DFT results

amorphous InGaZnO4 (cooled at 3 K/ps), In atom (neighbours O at 2.02, 2.03, 2.14, 2.26 and 2.61 Å; nearest metal Ga at 3.16 Å; 4.32 Å from the defect) at an O vacancy (charge +1; the missing O was bonded to 3 Ga; nearest metals Ga at 1.8 Å, Ga at 2.0 Å, Ga at 2.4 Å, Ga at 2.8 Å and Zn at 3.4 Å) / r²SCAN (remark: not checked against measurements; a learned potential made the glass; this method's Ga and In couplings were 30 to 70% too small in two measured radicals; the isotropic part lacks core polarization; this form is never the stable one in HSE06) / isotropic ¹¹⁵In hyperfine coupling: -23.6 MHz / principal ¹¹⁵In hyperfine value (smallest in size): -22.5 MHz / principal ¹¹⁵In hyperfine value (middle in size): -23.5 MHz / principal ¹¹⁵In hyperfine value (largest in size): -24.8 MHz
non-crystalline In–Ga–Zn oxide with [In]:[Ga]:[Zn] = 1:1:2, In atom (neighbours O at 2.05, 2.07, 2.07 and 2.11 Å; nearest metal Zn at 2.94 Å; 3.15 Å from the defect) at interstitial H (charge 0; as H on metal; nearest metals Zn at 1.8 Å, Ga at 2.7 Å, Zn at 2.9 Å, In at 2.9 Å and In at 3.2 Å) / HSE06 on r²SCAN geometries (remark: a learned potential made the glass; the structure isn't a minimum in HSE06; this method's Ga and In couplings were 30 to 70% too small in two measured radicals; the isotropic part lacks core polarization; this form is never the stable one in HSE06) / isotropic ¹¹⁵In hyperfine coupling: -25.2 MHz / principal ¹¹⁵In hyperfine value (smallest in size): -24.4 MHz / principal ¹¹⁵In hyperfine value (middle in size): -24.9 MHz / principal ¹¹⁵In hyperfine value (largest in size): -26.3 MHz